Calculated properties

crystal	space group	system	theory	remark	result
interstitial H in amorphous In2O3 (in cells of 150 atoms)	-	N = 150 atoms, sample 5	DD-PBE0 + transition-state theory with r2SCAN prefactors	a learned potential made the glass; the activation energy is too high, to judge by measurements on In-Ga-Zn oxides	activation energy for defect diffusion (charge +1, 100–400 °C) 1.19 eV; lg(D0 / cm² s⁻¹), charge state +1, Arrhenius fit over 100–400 °C -0.7
the reaction Ir(cod)(Cp)* → Ir(cod)* + (Cp)* on Ir(211)	-	cod: 1,5-cyclooctadiene	RPBE//rev-vdW-DF2	the path may rise further; only an estimate, as no saddle converged	TS energy vs. gas-phase reactant -0.08 eV
F-terminated m-HfO₂(1̄11) (18.3 F nm⁻²)	-	ligand transfer F* + Ga(CH3)3 → CH3* + GaF(CH3)2, which hands CH3 to a top Hf atom (originally bonded to 5 F and 3 O), surface unit cell of 1.31 nm²	r2SCAN+rVV10	not checked against measurements; the starting site has a lower form; the surface is metastable, as it has a lower form	energy of the deepest well located, relative to the separated reactants -0.99 eV; E(separated products) − E(most strongly bound state found) 1.99 eV
gas-phase proton-transfer reaction SiHCl₂OH + H₂O → SiHCl(OH)₂ + HCl	-	-	transition-state theory with Eckart tunneling on PW6B95-D3(BJ)//ωB97X-D3(BJ)	the same calculation in ωB97M-V missed its lab check on rates; part of the path wasn't followed, so the barrier may be higher	log₁₀[k∞(100 °C)/(cm³ molec⁻¹ s⁻¹)] -22.0; log₁₀[k∞(200 °C)/(cm³ molec⁻¹ s⁻¹)] -20.3; log₁₀[k∞(300 °C)/(cm³ molec⁻¹ s⁻¹)] -19.2; log₁₀[k∞(400 °C)/(cm³ molec⁻¹ s⁻¹)] -18.4
Al₂O₃ on InGaZnO₄ (both amorphous)	-	interstitial O (charge +1; spin moment 1 μB; 5.5 Å into the amorphous InGaZnO4 from the interface; nearest its centre are O at 0.0 Å, O at 1.3 Å and Ga at 2.0 Å) in a stack	PBEsol on HSE06 geometries	atoms' shifts narrowly missed their lab check; one small model of the interface; includes a wider rearrangement of the stack	defect-induced O 1s BE shift without final-state effects (one atom 3.4 Å from the defect center, lower signed value of the 2 site types there) 0.00 eV; defect-induced O 1s core-level binding energy shift (initial-state approximation, single atom at 3.4 Å from the defect centre, higher-valued of 2 groups there) 0.24 eV; initial-state Ga 2p binding energy shift due to the defect, for a single atom 3.4 Å from the defect centre 0.26 eV
Ge	-	substitutional phosphorus next to substitutional gallium, at the measured lattice, charge 0, atom: Ge with 1 P at 2.40 Å and 3 Ge at 2.46 to 2.47 Å, 2.4 Å from the defect	r2SCAN ΔSCF	such values missed their lab check; one k-point can split like atoms by about 0.3 eV	binding-energy shift of the Ge 2p photoemission peak from its position in the defect-free material 0.38 eV; initial-state component of the germanium 2p XPS chemical shift, referenced to the defect-free host 0.34 eV; final-state term of the Ge 2p CLS (referenced to the defect-free bulk) 0.04 eV
ordered Mg₀.₂₅Zn₀.₇₅Se	P4̄3m, No. 215	germanium on the selenium site, ordered alloy, chemical potentials referenced to the elemental phases	rev-vdW-DF2 with HSE06 band edges	not checked against measurements	E_form (EF at midgap) 3.78 eV; defect charge state q (EF at midgap) 0.00 e
gas-phase dissociation WCl4(OiPr)2 → WCl3(OiPr)2 + Cl	-	-	B2GP-PLYP-D3(BJ)//ωB97X-D3(BJ)	not checked against measurements	BDE(0 K) 2.82 eV
Si₃H₈(ads) → SiH₃SiHSiH₃(ads) + H(ads) on Mo₃Si(110) (Si termination, O precoverage 17.0 nm⁻²)	-	1.35 nm² surface supercell	harmonic transition-state theory on RPBE//rev-vdW-DF2	the surface itself rearranges; the layer rearranges into a lower form than its reference; an adsorbed state may be short-lived; it may split as it lands; the layer has a lower arrangement that the search missed; the saddle has no imaginary mode on a rigid slab; counts from the reactant's rearranged layer; the top may be too high, as its layer is in a higher form than the reactant's; the search may have missed a lower arrangement of the layer; may include a further rebuilding of the surface; may be too fast, as any rise to the separated fragments isn't counted; the reactant is unbound in this method, so this means little	base-10 logarithm of the forward reaction rate constant in s⁻¹ at 200 °C -7.4; base-10 logarithm of the forward reaction rate constant in s⁻¹ at 300 °C -4.0; base-10 logarithm of the forward reaction rate constant in s⁻¹ at 400 °C -1.6
rutile SnO₂	-	copper on the tin site, charge state -1, 2 unpaired electrons, free-carrier scattering neglected, defect concentration 1 × 10²⁰ cm⁻³	HSE06 (partly with r2SCAN force constants) + T-matrix and Boltzmann transport	the same calculation in r2SCAN missed its lab check on dopants that give free carriers; the defect's scattering is probably a little low; leaves out scattering by the defect's spin or reorientation	in-plane (⊥ c) lattice thermal conductivity at room temperature 36.1 W m-1 K-1; lattice thermal conductivity along the c axis at room temperature 52.3 W m-1 K-1
substitutional Al on the Cu site in amorphous Cu₅₀Zr₅₀	-	averaged over sites	PBEsol on r2SCAN geometries	not checked against measurements; a learned potential made the glass; some hops end in hardly any well; only 1 site gave a value; sites were chosen for an easy hop of the host's atom	energy barrier for hopping into an adjacent Cu vacancy 0.19 eV
RuH₂(PF₃)₄ on NH/Ru(0001) at a precoverage of 5.7 NH/nm²	-	1.59 nm² surface supercell	optB88-vdW//rev-vdW-DF2	the same calculation in rev-vdW-DF2 missed its lab check on clean surfaces; an adsorbed state may be short-lived; only a state on top of the layer, and a chemisorbed one may have been missed; it may split as it lands	binding energy to the surface (negative if bound) -0.90 eV
MoF₆* → MoF₅* + F* on Mo(110) with 10.7 × 10¹⁴ F atoms/cm² present beforehand	-	1.12 nm² surface supercell	rev-vdW-DF2	this method missed its lab check on clean surfaces' barriers; the layer rearranges into a higher form than its reference, and a lower one may exist; an adsorbed state may be short-lived; it may split as it lands; the layer has a lower arrangement that the search missed; DFT didn't follow the whole path	activation energy of the reverse reaction from the separately adsorbed products 1.52 eV
ReAl₆	Cmcm, No. 63	Al-rich by 0.2 at.%	PBEsol + dilute-defect thermodynamics	the same calculation in r2SCAN missed its lab check on diffusion in compounds	effective diffusion activation energy, Al vacancy mechanism, c direction, 300 °C, including vacancy formation and migration 1.86 eV; Q_eff (Al interstitial, ∥ c, 300 °C), formation plus migration 1.57 eV
polar Pca2₁ phase of Hf₀.₅Zr₀.₅O₂ with 6.25 cat.% Sr and compensating vacancies on 3.12% of O sites	-	(111) thin film, in-plane biaxial strain 0%, one Hf₁₅Zr₁₅Sr₂O₆₂ quasirandom supercell, homogeneous ferroelectric switching along the polar/spacer layer-exchange path	r2SCAN+rVV10	-	average anion displacement relative to the cations 0.482 Å; Z* of an anion averaged over its travel -1.97 e
SiCl₄ adsorbed on Si-terminated RhSi(011) (MnP type, axes b < a < c) carrying 7.6 preadsorbed Cl per nm²	-	1.58 nm² surface supercell	rev-vdW-DF2	-	q_Bader(ads) 0.01 e; adsorption-induced work function change -0.01 eV; highest-frequency harmonic mode of the adsorbate 591 cm-1
4H-SiC	-	phosphorus on the carbon site next to magnesium on the silicon site, 4H polytype, charge +1, spin 1, on the quasi-cubic site of C and the quasi-cubic site of Si, about Cs symmetry, nucleus: Si with 4 C at 1.85 to 1.88 Å, 1.85 Å from the atom with the most spin, mean of 2 alike, the lower in isotropic coupling's size of 2 such	DD-PBE0 on HSE06 geometries	-	site spin magnetisation (Voronoi-cell integration) 0.001 electrons
amorphous In-Zn oxide (In:Zn = 1:2)	-	Zn atom (bonded to 4 O; 3.39 Å from the defect) at an O vacancy (charge 0; the missing O was bonded to 1 In and 3 Zn; nearest metals Zn at 1.5 Å, Zn at 1.7 Å, Zn at 1.8 Å, In at 2.8 Å and In at 2.9 Å)	DFT-r2SCAN	such values missed their lab check; a learned potential made the glass	⁶⁷Zn quadrupole coupling constant (C_Q) 16.4 MHz; quadrupolar asymmetry parameter ηQ 0.56
interstitial H near the interface of amorphous La2O3 on amorphous SiO2	-	1.8 Å into the amorphous La2O3 from interface 2, bonded to 1 O at charge +1, bonded to 3 La at charge -1	HISS	one site in one model; shallow levels aren't counted; includes a wider rearrangement of the stack	stable charge state q at EF = EV (amorphous La₂O₃) 1 e; stable charge q with the Fermi energy at the amorphous La₂O₃ conduction-band edge -1 e
bond scission in adsorbed SiBr₂Cl yielding SiBrCl* + Br* on the Si/Ti-terminated (131) plane of the C54 polymorph of TiSi₂ (Miller indices for a < b < c)	-	-	harmonic transition-state theory on r2SCAN+rVV10//rev-vdW-DF2	the same calculation in rev-vdW-DF2 missed its lab check on barriers; the saddle is mainly another motion than the bond's breaking; further bonds break past the saddle	base-10 logarithm of the forward reaction rate constant in s⁻¹ at 200 °C 7.4; base-10 logarithm of the forward reaction rate constant in s⁻¹ at 300 °C 8.3; base-10 logarithm of the forward reaction rate constant in s⁻¹ at 400 °C 8.8; log10 of the site-normalized backward rate constant in s⁻¹ at unit coverages, 300 °C -3.6
Ga₂O₃ in the amorphous state	-	hydroxyl's O at interstitial H (charge -1; with two electrons trapped on metals)	r2SCAN ΔSCF	a learned potential made the glass; without the cell's charged background, about 0.2 eV higher per unit of positive charge; some sites may ionize in a larger cell; most sites include a lasting rearrangement of the glass	mean O 1s core-level binding-energy shift over 34 sites (relative to the O mean in the defect-free film) 0.72 eV; ΔBE(O 1s) relative to the O mean in the defect-free film (min of 34 sites) -0.17 eV; O 1s core-level binding energy shift relative to the O average in the defect-free film (maximum over 34 sites) 1.93 eV; site-averaged O 1s CLS in 2-fold gallium coordination (29 sites, site BE minus mean O BE in the defect-free film) 0.78 eV; site-averaged O 1s CLS in 3-fold gallium coordination (3 sites, site BE minus mean O BE in the defect-free film) 0.54 eV
MgO	-	missing magnesium atom next to sodium on the magnesium site, charge +1, spin 2, about C2v symmetry, nucleus: O with 5 Mg at 2.06 to 2.09 Å, 3.04 Å from the atom with the most spin, mean of 2 alike	r2SCAN on HSE06 geometries	-	quadrupolar coupling constant χ of oxygen-17 -2.12 MHz; site spin magnetisation (Voronoi-cell integration) 0.234 electrons
amorphous indium hafnium zinc oxide (In:Hf:Zn = 3:1:2 in atomic ratio) with interstitial hydrogen	-	N = 145 atoms, sample 5	HISS	a learned potential made the glass; not checked against measurements	thermodynamic transition level (+1/-1) below EC (most favorable site per charge state, only hydride configurations at q = -1) -0.31 eV; depth of the thermodynamic transition level ε(+1/-1) below the CBM, using the most stable site for each charge 0.09 eV
clean TiN(100)	-	etch step O3(g) → O (on 1 Ti) + O2 (on 2 Ti) (O3 breaking its O-O bond), surface unit cell of 1.16 nm²	rev-vdW-DF2//r2SCAN+rVV10	not checked against measurements	adsorption energy of the reactant in the initial state, negative when bound -4.36 eV; energy of the product relative to the separated reactants -7.13 eV